First-principles data

formula	symmetry	system	theory	surface energy [J m-2]
(001) monoclinic CaV₂O₄ surface	P2₁/c, no. 14	Ca-terminated, with O beneath	r²SCAN+U	1.62
(101̄2) hexagonal CaGa₂ surface	P6₃/mmc, no. 194	Ga-terminated, with Ga and 2 Ca beneath	DFT (r2SCAN)	0.94
(010) orthorhombic NiMoO₄ surface	Cmcm, no. 63	terminated by 2 O, with Mo beneath	r²SCAN+U	0.79
(110) tetragonal Tb₂Ni₂Sn surface	P4/mbm, no. 127	terminated by half a layer of Sn, with Tb beneath	DFT (r2SCAN)	1.41
(001) tetragonal V₂S surface	P4/nmm, no. 129	S-terminated, with V beneath	r²SCAN+rVV10	0.29
(100) tetragonal BaSr₂SnO surface	P4/mmm, no. 123	terminated by half a layer of BaSrO, with SrSn beneath	r²SCAN+rVV10	0.82
(100) orthorhombic Fe₅Ga₂B₂ surface	Cmce, no. 64	Ga-terminated, with 2 Fe beneath	DFT (r2SCAN)	1.44
SnN2Se2	C2/m	(100) surface, ending in Se over N	r²SCAN+rVV10	0.30
(001) orthorhombic TiBi₂ surface	Fddd, no. 70	terminated by half a layer of Bi, with Bi beneath	DFT (r2SCAN)	0.70
(114) tetragonal TbBi₂O₄Br surface	P4/mmm, no. 123	BiO₂-terminated, with TbBr beneath	DFT (r2SCAN)	0.78
Ag2Cu2TeO6	C2/m	(110) surface, ending in Cu over 2 O	DFT (r2SCAN)	0.53
CuRu2O6	P42/mnm	(101) surface, ending in O over RuO	DFT (r2SCAN)	0.98
(001) monoclinic Ge(TeO₃)₂ surface	P2₁/c, no. 14	terminated by half a layer of O, with half a layer of Ge, half a layer of O and O beneath	DFT (r2SCAN)	0.86
(110) spinel ZnIn₂O₄ surface	Fd3̄m, no. 227	terminated by half a layer of InO₂, with ZnInO₂ beneath	DFT (r2SCAN)	1.48
(001) orthorhombic Ba₃AlAs₃ surface	Cmce, no. 64	Ba-terminated, with 2 Ba beneath	r²SCAN+rVV10	0.46
(112̄0) trigonal Cu₂Al₃ surface	P3̄m1, no. 164	Cu₂Al₃-terminated, with Cu₂Al₃ beneath	DFT (r2SCAN)	1.08
(100) orthorhombic LaTiAsO₂ surface	Cmcm, no. 63	LaTiAsO₂-terminated, with LaTiAsO₂ beneath	DFT (r2SCAN)	1.00
(001) orthorhombic CsAlBr₄ surface	Pnma, no. 62	Br-terminated, with Br and CsBr₂ beneath	r²SCAN+rVV10	0.12
(100) orthorhombic Y₃Ag₂Zn₉ surface	Immm, no. 71	Y₃Ag₂Zn₉-terminated, with Y₃Ag₂Zn₉ beneath	DFT (r2SCAN)	1.30
(101̄0) trigonal Ti₆Sn₂O surface	P3̄m1, no. 164	TiSn-terminated, with 2 Ti beneath	DFT (r2SCAN)	1.50
sinhalite (MgAlBO₄)	-	(121) facet, terminated by O (out of Mg₂BO₃), with half a layer of O, 3 O, Mg₂BO₂ (out of Mg₂BO₃) and Al₄B₂O₂ beneath	DFT (r2SCAN)	1.64
(0001) WC-type MoN surface	P6̄m2, no. 187	terminated by half a layer of N, with Mo beneath	DFT (r2SCAN)	1.59
(010) monoclinic Al₄SiO₈ surface	C2/m, no. 12	Al₄SiO₈-terminated, with Al₄SiO₈ beneath	DFT (r2SCAN)	2.06
(010) orthorhombic Ba₅Nb₂O₁₀ surface	Cmc2₁, no. 36	terminated by half a layer of Ba, with half a layer of Ba and O beneath	DFT (r2SCAN)	0.75